Calculated properties

r2SCAN+D3(BJ) gives Br₈C₁₀N₂ (P2₁/c, #14) (P = 2 GPa) (remark: without LO-TO splitting) a top zone-centre optical mode of 2151 cm^-1.
r²SCAN gives YbSe (ytterbium selenide) (Pm-3m, #221) (remark: without LO-TO splitting) a top zone-centre optical mode of 74 cm^-1.
MACE-MPA-0 (machine-learned potential) predicts that NaBiPb2O6 (P4mm) (remark: without LO-TO splitting) has a top zone-centre optical mode of 617 cm^-1.
rSCAN predicts that ScTaO₄ (scandium tantalum oxide) (Cmmm, #65) (remark: without LO-TO splitting) has a top zone-centre optical mode of 831 cm^-1.
GGA-PBEsol predicts that Ni₂Pt₇ intermetallic (Fmmm, #69) (remark: without LO-TO splitting) has a top zone-centre optical mode of 216 cm^-1.
r2SCAN+D3(BJ) gives Mo₂SSe₃ (P3m1, #156) (+3% (0001) biaxial strain, out-of-plane dimension fixed) (remark: without LO-TO splitting) a top zone-centre optical mode of 424 cm^-1.
GGA-PBEsol predicts that W₃Si₄ (tungsten silicide) (I4/mmm, #139) (remark: without LO-TO splitting) has a top zone-centre optical mode of 439 cm^-1.
MACE-MPA-0 (machine-learned potential) predicts that Y5NiS4 (I4/m) (remark: without LO-TO splitting) has a top zone-centre optical mode of 254 cm^-1.
MACE-MPA-0 (machine-learned potential) gives Mn6GaSn (P4/mmm) (remark: not the ground state; without LO-TO splitting) a top zone-centre optical mode of 200 cm^-1.
SevenNet-l3i5 (machine-learned potential) gives CaYZn2Ga2 (P-3m1) (remark: without LO-TO splitting) a top zone-centre optical mode of 195 cm^-1.
GGA-PBEsol predicts that Ni6Ge2Si (P-62m) (remark: without LO-TO splitting) has a top zone-centre optical mode of 398 cm^-1.
MACE-MPA-0 (machine-learned potential) gives MnAu₆Zn intermetallic (C2/m, #12) (remark: without LO-TO splitting) a top zone-centre optical mode of 152 cm^-1.
PET-OMat-S (machine-learned potential) gives Rh4Fe (R-3m) (remark: without LO-TO splitting) a top zone-centre optical mode of 264 cm^-1.
PET-OMat-S (machine-learned potential) predicts that K₄Co₇O₁₆ (potassium cobalt oxide) (P2₁, #4) (remark: without LO-TO splitting) has a top zone-centre optical mode of 619 cm^-1.
r²SCAN gives a 2D sheet of HfS₂Se₂Sn (remark: without LO-TO splitting) a top zone-centre optical mode of 318 cm^-1.
PET-OMat-S (machine-learned potential) gives Li₂Lu₂PbPd₂Si (R3m, #160) (remark: without LO-TO splitting) a top zone-centre optical mode of 380 cm^-1.
PET-MAD-S 1.6 (machine-learned potential) predicts that RbCaRhF6 (F-43m) (remark: without LO-TO splitting) has a top zone-centre optical mode of 557 cm^-1.
GGA-PBEsol predicts that Br₂I₂Rb₂Sn (I4/mmm, #139) (remark: without LO-TO splitting) has a top zone-centre optical mode of 111 cm^-1.
GGA-PBEsol gives CdLa₂O₂Sb₂Zn (P-4m2, #115) (remark: without LO-TO splitting) a top zone-centre optical mode of 370 cm^-1.
MACE-MPA-0 (machine-learned potential) predicts that MnRh₅Au₂ intermetallic (I4/mmm, #139) (remark: not the ground state; without LO-TO splitting) has a top zone-centre optical mode of 202 cm^-1.
SevenNet-l3i5 (machine-learned potential) gives BCaNPd (P4/nmm, #129) (remark: without LO-TO splitting) a top zone-centre optical mode of 1093 cm^-1.
PET-OMat-S (machine-learned potential) gives As₂PTa₂ (Cm, #8) (remark: without LO-TO splitting) a top zone-centre optical mode of 395 cm^-1.
GGA-PBEsol predicts that MnGaAl₂ intermetallic (I4/mmm, #139) (remark: without LO-TO splitting) has a top zone-centre optical mode of 391 cm^-1.
PET-OMat-S (machine-learned potential) predicts that Zr4HfMoN6 (C2/m) (remark: without LO-TO splitting) has a top zone-centre optical mode of 718 cm^-1.
MACE-MPA-0 (machine-learned potential) predicts that S₂SeSn₂Zn (Cmc2₁, #36) (remark: without LO-TO splitting) has a top zone-centre optical mode of 278 cm^-1.
GGA-PBEsol predicts that Mg2PbSnS4 (P2/m) (remark: without LO-TO splitting) has a top zone-centre optical mode of 265 cm^-1.
PET-OMat-S (machine-learned potential) predicts that Ba₄PtP (barium platinum phosphide) (P2/m, #10) (remark: without LO-TO splitting) has a top zone-centre optical mode of 202 cm^-1.
r2SCAN+D3(BJ) gives C₂₀H₁₆Cl₄Cu₄As₄ (P-1, #2) (remark: without LO-TO splitting) a top zone-centre optical mode of 3201 cm^-1.
MACE-MPA-0 (machine-learned potential) predicts that RhPt₃Cu₂Al₃ intermetallic (Pmm2, #25) (remark: without LO-TO splitting) has a top zone-centre optical mode of 375 cm^-1.
HSE06+D3(BJ) gives C₆H₈N₂O₂ (P2₁/c, #14) (remark: without LO-TO splitting) a top zone-centre optical mode of 3218 cm^-1.
PET-OMat-S (machine-learned potential) predicts that Pb₄PtS₂Se₃ (R3m, #160) (remark: without LO-TO splitting) has a top zone-centre optical mode of 201 cm^-1.
rigid-ion Morse (force field) gives Ba3Ni2O5 (Cmmm) (remark: doubtful: it relaxed to a cell whose proportions differ from the given one's by over 8%; without LO-TO splitting) a top zone-centre optical mode of 536 cm^-1.